Computed values

1. CsV4Sb12 (Im-3): DFT (r2SCAN) total magnetic moment per atom 0.00 μ_B/atom
2. YbOsIrB2 (C2/c): DFT (r2SCAN) formation enthalpy -0.64 eV/atom
3. Ba3Ir(CN)3 (R-3c): DFT (r2SCAN) calculated bandgap 0.00 eV
4. F5V2 (C2/c): r2SCAN+rVV10 crystallographic density Dx 3.97 g/cm3, ΔE vs. competing phases -3 meV atom⁻¹, atomization energy per atom 5.24 eV/atom, D(EF) 0.55 per eV per atom
5. Lu2GeBr2 (R-3m): r2SCAN+rVV10 volume 26.9 Å^3/atom
6. KPb2RbS3 (Cc): hybrid DFT (HSE06) calculated bandgap 2.29 eV
7. BaMg5Sb4 (P-3m1): HSEsol total magnetic moment per atom 0.00 μ_B/atom
8. Li2GeO3 (lithium metagermanate) (C2/c): DFT (r2SCAN) crystallographic density Dx 4.58 g/cm3, ΔE vs. competing phases 55 meV atom⁻¹, atomization energy per atom 4.67 eV/atom; vs observed: Li2GeO3 (Cmc21): density = 3.5 g/cm³ (single crystal, 293 K, ultrasonic velocity)